Simulation summary

Formula & Symmetry & System & Method & Result \\
\hline
Hf2Tl2N & P-3m1 & - & r²SCAN+rVV10 & formation energy -0.67 eV atom⁻¹ \\
Ba3Hf2TaNbO12 & Cmme & ion: Cu, by: interstitial, directions: 1 & HSE06 (on a learned potential's structures, which DFT didn't relax again where its forces were small, with any size correction from that potential's own relaxations, and in HSE06's lattice) & HSE06-calculated migration energy E_m of Cu_i along the easiest route 4.02 eV \\
SrBe2N2 & I4/mcm & Li_Be & r²SCAN, against HSE06's band edges & depth of the impurity acceptor level above the top of the valence band 0.99 eV; deepest defect level measured from the nearest band edge 0.99 eV \\
Ag5Bi4Se4S5(310) & I4/mmm & - & r²SCAN+rVV10 & electron work function 4.53 eV \\
Nb2AuSi2Sb2 & P-4m2 & - & r²SCAN & bulk modulus 118 GPa \\
LiMgOF & P-6m2 & - & r²SCAN & shear modulus 49 GPa; Young modulus 127 GPa \\
Ni11V8O32 & P-1 & - & r²SCAN+U & bulk modulus 130 GPa \\
V2Re(211) & I4/mmm & - & r²SCAN & electron work function 4.05 eV \\